Crystal, Space group, Case, observed, Method, Index of refraction n(λ → ∞) at the independent-particle level, Long-wavelength birefringence in the independent-particle approximation
rock-salt MgS, Fm3̄m, "gap: G0W0, wavelength: 589, thickness: 500", "refractive index 2.271 (at 589 nm, 298 K)", "r²SCAN with independent particles and G0W0's gap, at long wavelengths", 2.16, 0.000